rSCAN predicts that TaAgAl2 [P4/mmm, no. 123] has a D(E) averaged from about 0.2 eV below to about 0.2 eV above E_F of 0.243 states/eV per atom and an average electron speed at the Fermi level of 6.391 10⁵ m/s.

HSE06+BSE gives Fr2KLuI6 [Fm-3m, no. 225] (remark: doubtful) an E_B of the lowest-lying direct exciton of 1.317 eV, an energy of the lowest optically active exciton of 3.577 eV and a n_BSE(589 nm) of 2.051.

DFT-PBEsol gives Al2Cu [Pmmm] a lowest optical-branch frequency at the BZ center (negative for an imaginary mode) of 97.27 cm^-1.

TASK gives KBC [P63/mmc] a hole effective mass (harmonic mean over directions) of 0.519 m_0.